Computed values

- N3≡Ga• + NH2 near the polar-face SiO2/Al0.25Ga0.75N interface, 0.6 Å into Al0.25Ga0.75N from its metal-face (0001) plane, which forms interface 1 with SiO2: HSE06 (remark: one site in one model; shallow levels aren't counted; a lower structure may be missing; the passivant also bonds to other atoms; its depth differs with its charge) q(E_F = E_VBM), Al0.25Ga0.75N 2 e, equilibrium charge state with E_F at the conduction band edge of Al0.25Ga0.75N 0.00 e
- interstitial hydrogen near the interfaces of Si3N4 with the two polar faces of Al0.25Ga0.75N, 2.0 Å inside Al0.25Ga0.75N from interface 2, where its N face (000-1) meets Si3N4, charge +1 geometry bonded to 1 N, charge -1 geometry bonded to 3 Al: r2SCAN (remark: one site in one model; shallow levels aren't counted) q(E_F = E_VBM), Al0.25Ga0.75N 1 e, equilibrium charge state with E_F at the conduction band edge of Al0.25Ga0.75N -1 e